First-principles data

1. zincite (ZnO), Te(O) defect, charge +1, spin 1/2, about C1 symmetry, nucleus: O with 4 Zn at 1.94 to 1.99 Å, 3.25 Å from the atom with the most spin: r2SCAN on HSE06 geometries ¹⁷O NQCC -1.65 MHz, atomic spin population (Voronoi partitioning) 0.038 electrons
2. monoclinic ZnGaInO4 (space group P2/m, No. 10), Re(Ga) defect, Ga and Zn ordered in rows, charge +2, spin 1, about Cs symmetry, nucleus: O with 1 Re at 1.86 Å, 1 Ga at 1.99 Å and 1 Zn at 2.11 Å, 1.86 Å from the atom with the most spin, mean of 2 alike: r2SCAN on HSE06 geometries ¹⁷O NQCC 6.14 MHz, atomic spin population (Voronoi partitioning) 0.111 electrons
3. zircon-type ZrSiO4, La(Zr) defect, charge 0, spin 1/2, about C1 symmetry, nucleus: O with 1 Si at 1.65 Å and 1 Zr at 2.11 Å, with the most spin: r2SCAN on HSE06 geometries (remark: the defect's images may have set the spin's place) ¹⁷O NQCC -7.66 MHz, atomic spin population (Voronoi partitioning) 0.489 electrons
4. corundum (Al2O3), Mo(i) defect, charge +1, spin 1/2, about Ci symmetry, nucleus: O with 4 Al at 1.88 to 2.14 Å and 1 Mo at 2.12 Å, 2.12 Å from the atom with the most spin, mean of 2 alike: r2SCAN on HSE06 geometries ¹⁷O NQCC 1.63 MHz, atomic spin population (Voronoi partitioning) 0.036 electrons
5. monoclinic HfO2, W(Hf)-Mg(Hf), charge -1, spin 1/2, about C1 symmetry, nucleus: O with 1 W at 1.96 Å, 1 Hf at 2.03 Å and 1 Mg at 2.04 Å, 1.96 Å from the atom with the most spin: r2SCAN on HSE06 geometries ¹⁷O NQCC -2.84 MHz, atomic spin population (Voronoi partitioning) 0.041 electrons
6. hafnon (HfSiO4), Mn(Hf) defect, charge +1, spin 2, about Cs symmetry, nucleus: O with 1 Si at 1.64 Å, 1 Mn at 1.89 Å and 1 Hf at 2.19 Å, 1.89 Å from the atom with the most spin, mean of 2 alike: PBEsol on HSE06 geometries (remark: the ground state is unsure; the sign means little, as η is near 1) ¹⁷O NQCC 4.93 MHz
7. MgO (space group Fm-3m), Li on Mg's site next to a vacancy of Mg, charge 0, spin 1/2, about C2v symmetry, nucleus: O with 5 Mg at 2.00 to 2.06 Å, 3.07 Å from the atom with the most spin, mean of 2 alike: r2SCAN on HSE06 geometries ¹⁷O NQCC 0.75 MHz, atomic spin population (Voronoi partitioning) 0.027 electrons
8. beta-Ga2O3 (space group C2/m, No. 12), Pd(Ga) defect, charge 0, spin 1/2, on the Ga site with 6 O at a mean 2.00 Å, about C1 symmetry, nucleus: O with 3 Ga at 1.88 to 2.13 Å and 1 Pd at 2.00 Å, 2.0 Å from the atom with the most spin: r2SCAN on HSE06 geometries (remark: the sign means little, as η is near 1) ¹⁷O NQCC -3.07 MHz